- a-SiO2 (4.1 OH/nm²), reaction [C4H10O2Si]H* + MoCl5 → [C4H10O2Si]MoCl4* + HCl at a full inhibitor layer of butyltrihydroxysilane (bound by Si(nBu)(OH)3 + H* → SiC4H11O2* + H2O; 2.8 per nm²), surface cell area 1.45 nm², p = 10 Pa: transition-state theory on r2SCAN+rVV10 (remark: not checked against measurements; an unconfirmed saddle; one patch of a glass that a learned potential made; the separated products may be too high; the slab has a lower form; with estimated vibrations) log10 of the site-normalized net reaction rate in s⁻¹ at 250 °C, with competing channels neglected 0.9, log10 of the site-normalized net reaction rate in s⁻¹ at 400 °C, with competing channels neglected 0.6, log10 of the site-normalized net reaction rate in s⁻¹ at 550 °C, with competing channels neglected 0.4
- amorphous 4:2:3 indium-gallium-zinc oxide, O atom (bonded to 3 In and 1 Zn; 2.64 Å from the defect) at interstitial H (charge -1; as H on metal; nearest metals In at 2.0 Å, In at 2.0 Å, In at 2.3 Å, Zn at 3.0 Å and Zn at 3.0 Å): LAK on r2SCAN geometries (remark: such values missed their lab check; a learned potential made the glass; usually not the lowest form at this charge; includes a lasting rearrangement of the glass) ¹⁷O quadrupole coupling constant (C_Q) -2.83 MHz
- β-ZrF4(100), reaction Zr(C2H5)* + F* + C2H6(g) → Zr(C2H5)2* + HF(g) at a top Zr atom (originally bonded to 6 F), 1.54 nm² cell: RPBE//r2SCAN+rVV10 (remark: not checked against measurements) reaction energy of the ligand's uptake 3.33 eV
- O3/Rh(211) adsorption system: RPBE//rev-vdW-DF2 (remark: the same calculation in rev-vdW-DF2 missed its lab check; some starts fell apart, so it may be short-lived) E_ads (negative if bound) -2.37 eV, ΔE_form (ref. H2O(g) and H2(g)) 6.19 eV
- gaseous N,N'-diisopropylacetamidine (HiPr-amd), C atom (bonded to 3 H and C; C-C 1.53 Å; one of 2 alike), isolated-molecule calculation: r2SCAN+rVV10 bond distance R(C–H) 1.09 Å
- gaseous MnCl(CO)2⁻, quartet, anion of: dicarbonylchloromanganese: ωB97M-V//ωB97X-D3(BJ) (remark: the doublet is spin-contaminated, so the true gap may differ much; a ground state's spin is unsure; spin-contaminated) doublet-state electronic energy with respect to the quartet state 0.33 eV
- amorphous In-Ga oxide (In:Ga = 2:1), In atom (with a share of the trapped electrons; neighbours O at 2.05, 2.14, 2.18 and 2.20 Å; nearest metal In at 2.78 Å; 4.86 Å from the defect) at interstitial H (charge -1; as a hydroxyl; nearest metals Ga at 2.4 Å, In at 2.5 Å, Ga at 2.6 Å, In at 2.6 Å and In at 2.7 Å): DFT-r2SCAN (remark: not checked against measurements; a learned potential made the glass; metals trap two of the electrons, and in HSE06 such forms are almost never as stable as charge +1; without the cell's charged background, about 0.2 eV higher per unit of positive charge; with the core hole its sign may differ) initial-state In 1s binding energy relative to the average for indium in the defect-free film -0.14 eV, In 1s binding energy shift in the initial-state approximation, relative to the same atom without the defect 0.18 eV
- C5H4C2H5 adsorbate layer on the cobalt (0001) surface, 1.33 nm² surface supercell: r2SCAN+rVV10//rev-vdW-DF2 (remark: not checked against measurements; its magnetic state may differ from rev-vdW-DF2's) mean formation energy per adsorbate at 0.8 per nm², against CH4(g) and H2(g) 6.10 eV, mean formation energy per adsorbate at 1.5 per nm², against CH4(g) and H2(g) 6.26 eV, mean formation energy per adsorbate at 2.3 per nm², against CH4(g) and H2(g) 6.28 eV, mean formation energy per adsorbate at 3.0 per nm², against CH4(g) and H2(g) 6.52 eV, mean formation energy per adsorbate at 3.8 per nm², against CH4(g) and H2(g) 7.04 eV
- t-hafnium oxide, B replacing Hf (B_Hf): G₀W₀@r2SCAN + r2SCAN relaxation energies (remark: the host's gap may be too narrow; the carriers probably lie mostly on the host's atoms; not converged with the cell's size; not checked against measurements) E(3+/2+) - E_VBM 1.72 eV
- PH3 adsorbed at the Ni-terminated (100) face of δ-Ni2Si, with axes b < a < c: RPBE//rev-vdW-DF2 (remark: the same calculation in rev-vdW-DF2 missed its lab check) E_ads (negative if bound) -1.08 eV
- w-GaN:In with In at 8.33% of cation sites, (0001) growth plane, -3% biaxial strain, disorder represented by a single quasi-random Ga44In4N48 supercell: DFT (LDA) (remark: not checked against measurements) c-axis longitudinal speed of sound under open-circuit conditions 8.29 km s⁻¹
- hafnium in P63/mmc, I1 stacking fault on (0001): LDA on r2SCAN geometries (remark: not checked against measurements) planar fault energy 202 mJ/m²
- gas-phase dissociation SiCl2(NEt2)⁺ → SiCl(NEt2)⁺ + Cl: ωB97M-V//ωB97X-D3(BJ) (remark: not checked against measurements) fragmentation energy at 0 K 4.57 eV
- the transition state in the aqueous cleavage of the Zr-O bond of Zr(OH)3-OSi(OH)3 (a cluster model of a silicate of Zr) by OH⁻, 3 further explicit waters, etchant at 1 mol/L, hydrolysis; at this point: Zr-O breaks: ωB97M-V/SMD//B3LYP-D4 WBI(Zr–O_leaving) 0.04, charge of the central Zr in Knizia's intrinsic atomic orbital scheme 1.76 e, IAO charge q(O) of the leaving atom -0.92 e
- AlI4/Al3Ti(110) (Al-terminated): r2SCAN+rVV10//rev-vdW-DF2 (remark: the same calculation in rev-vdW-DF2 missed its lab check; a pose with a barely broken bond is lower; some starts fell apart, so it may be short-lived) ΔEf (vs. Al(s), HI(g), H2(g)) -5.85 eV
- α-Al2O3 in R-3c, Si on Al's site, charge 0, spin 1/2, about C3 symmetry, nucleus: Si with 3 O at 1.73 Å, part of the defect and with the most spin: DD-PBE0 on HSE06 geometries (remark: this charge is never the stable one) local spin population from Voronoi analysis 0.519 electrons
- amorphous InGaZnO4 of low density (5.24 g/cm³), O atom (bonded to 1 In, 1 Ga and 1 Zn at 1.83 to 2.10 Å), defect-free, quenched sample 1: LAK on r2SCAN geometries (remark: such values missed their lab check; a learned potential made the glass) ¹⁷O quadrupole coupling constant (C_Q) 5.05 MHz
- p(2×2)-O/Ir(111) (0.25 ML, fcc hollow), C atom (in C10H10Co2O4; bonded to O and 2 Co, and to Ir of the surface) of reacted dicobalt hexacarbonyl tert-butylacetylene (split into C10H10Co2O4 (on Ir), CO (on Ir and O) and CO2 (with O from the slab, with no bond to the surface)), surface concentration Γ = 0.98 nm⁻²: RPBE ΔSCF on r2SCAN+rVV10 geometries (remark: its lab check passed, but had no case like this; other products may be lower) BE(C 1s) relative to the Fermi edge with single-line experimental calibration 285.36 eV
- copper dialuminide in I4/mcm, H_i-O_i defect pair, θ-phase structure, supercell of 96 sites, pair separation 2.90 Å, no shared host neighbors, H with 2 Al neighbors, O with 4 Al neighbors: PBEsol on rescaled r2SCAN geometries (remark: not checked against measurements) binding energy Eb (positive values indicate an attractive interaction) 0.085 eV
- diamond cubic Si in Fd-3m, vacancy of Si, net spin 0 μB at charge +2 and 1 μB at charge +1: DFT-r2SCAN (remark: one charge would lose its carrier to a band; may be wrong, to judge by measurements; this method missed its lab check) E(2+/+) - E_VBM -0.12 eV, E_CBM - E(2+/+) 0.89 eV
- free-standing rutile (P42/mnm) TiO2(110) slab with 4 cation layers, nothing adsorbed on either face: HSE06 on r2SCAN+rVV10 geometries (remark: not checked against measurements) surface energy γ (mean of both faces) 0.48 J/m², size of the vacuum-level shift from one face to the other 0.00 eV
- Lu2 Ni1 Sn6 in Cmmm, after r2SCAN structural relaxation, unit cell with a < c < b: LAK + Boltzmann transport with a constant mean free path (remark: the same calculation in r2SCAN missed its lab check; a component's sign depends on the scattering that is assumed; so anisotropic that a polycrystal's value can lie far from the mean) low-field ordinary Hall constant at 295 K for a field applied along the a direction (positive if hole-like) 6.00 ×10⁻¹⁰ m³/C, initial slope dρ_H/dB of the ordinary Hall resistivity for B ∥ b at 295 K (negative if electron-like) 1.69 ×10⁻¹⁰ m³/C, ordinary Hall coefficient R0 in the low-field limit (T = 295 K, H ∥ c, negative for electrons) 3.55 ×10⁻¹⁰ m³/C, ordinary RH at 295 K (low-field limit, directional average, negative if electron-like) 3.75 ×10⁻¹⁰ m³/C
- HNMe2 adsorbed on bare NiAl(110), non-dissociative adsorption, θ = 1.08 nm⁻²: r2SCAN+rVV10 (remark: this method missed its lab check) adsorption energy E_ads (negative = exothermic) -1.21 eV
- the gas-phase dissociation GeHF3 → GeF3 + H: PBE0-D3(BJ)//ωB97X-D3(BJ) (remark: not checked against measurements) bond dissociation energy (BDE) at 0 K 3.47 eV
- clean NiO(100) slab, etch step *Ni + *OH + HBr(g) → *Ni-Br + H2O(g) (HBr turning OH into H2O; once the site has reacted with 1 HBr), surface unit cell of 1.38 nm²: r2SCAN+rVV10 (remark: no Hubbard U) r(Ni-Br) at the TS, bond formed 2.58 Å, r(O-H) at the TS, bond formed 1.37 Å, Br-H separation at the saddle point (bond broken in the reaction) 1.61 Å, length of the shortest of 3 scissile O-Ni bonds in the transition-state geometry 2.21 Å, O–Ni separation at the saddle point (longest of 3 bonds broken in the reaction) 2.27 Å, lower bound on the imaginary frequency of the first-order saddle point 485 cm⁻¹
- the gas-phase dissociative ionization e⁻ + BiI → Bi⁺ + I + 2 e⁻: ωB97M-V//ωB97X-D3(BJ) (remark: not checked against measurements; an atom's spin-orbit lowering may be too small) 0 K thermochemical threshold energy 9.28 eV
- hydroxylated wurtzite ZnO(0001), with 5.6 bridging OH per nm², band of the rock of CH3 bonded to Si (mixed with the antisymmetric Si-C stretch of CH3 bonded to Si; the 2nd highest in wavenumber of 3 such; 2 modes per cell) at the reacting site after the step O-H* + SiMe3(NMe2) → O-SiMe3* + HNMe2, 1.1 nm² cell: rev-vdW-DF2 (remark: such values missed their lab check in r2SCAN+rVV10; the slab has an unscreened polarization field; the product may have lower forms) harmonic freq. (intensity-weighted avg.) 728 cm⁻¹
- gaseous TaO, name: tantalum monoxide: CCSD(T)//ωB97X-D3(BJ) (remark: not checked against measurements) vertical IP 7.99 eV, adiabatic ionisation energy 8.00 eV
- gaseous Mo(EtCp)(CO)2⁻, anion of: dicarbonyl(ethylcyclopentadienyl)molybdenum: ωB97M-V//ωB97X-D3(BJ) lowest-energy spin multiplicity 1
- Al(MeCp)I2 adsorbed on Al/Sc-terminated Al3Sc(111): rev-vdW-DF2 (remark: this method missed its lab check) E_ads (negative if bound) -2.48 eV, formation energy relative to Al(s), CH4(g), HI(g) and H2(g) 1.84 eV
- aluminum nitride in P63mc, wurtzite, uniaxial compression along [2-1-10], all other stress components relaxed: DFT-r2SCAN (remark: past the first instability in r2SCAN) transverse strain perpendicular to the loading direction and to [0001] at 28% compressive strain 5.7 %, transverse strain perpendicular to the loading direction and to [0001] at 29% compressive strain 6.0 %, transverse strain perpendicular to the loading direction and to [0001] at 29.5% compressive strain 6.2 %, transverse strain perpendicular to the loading direction and to [0001] at 30% compressive strain 6.7 %
- gaseous SiMe3(tBu), name: (tert-butyl)trimethylsilane: binary-encounter-Bethe (BEB) theory on Hartree-Fock orbitals with an ωB97M-V threshold (remark: not checked against measurements) electron-impact total ionization cross section (TICS) at 70 eV 22.6 Å², electron-impact total ionization cross section (TICS) at 100 eV 21.9 Å², electron-impact total ionization cross section (TICS) at 200 eV 17.1 Å², electron-impact total ionization cross section (TICS) at 500 eV 9.91 Å², electron-impact total ionization cross section (TICS) at 1000 eV 5.98 Å²